Calculated properties

According to transition-state theory on HSE06-D3(BJ)//r2SCAN+rVV10 (no better than guessing on published processes), the initial uptake of SiH3Cl with no inhibitor on Si0.5Ge0.5(100)-(2×1), with one Cl on each dimer atom versus amorphous SiO2 with 4.1 OH per nm² (precursor at 10 Pa) (remark: r2SCAN+rVV10 missed its lab check on sticking probabilities; first steps on ideal surfaces, not a film's selectivity; one patch of a glass that a learned potential made; the limits are for a further step that takes 1 s or no time; the slab has a lower form; this approach missed its lab check on selectivity; uptake on Cl-terminated SiGe may be too low) has a lower limit of log10 of the uptake rate on Cl-terminated SiGe over that on SiO2 (400 °C) of -17.2, a lower limit of log10 of the uptake rate on Cl-terminated SiGe over that on SiO2 (500 °C) of -16.7, a lower limit of log10 of the uptake rate on Cl-terminated SiGe over that on SiO2 (600 °C) of -16.4, a upper limit of log10 of the uptake rate on Cl-terminated SiGe over that on SiO2 (400 °C) of -4.9, a upper limit of log10 of the uptake rate on Cl-terminated SiGe over that on SiO2 (500 °C) of -4.2 and a upper limit of log10 of the uptake rate on Cl-terminated SiGe over that on SiO2 (600 °C) of -3.7.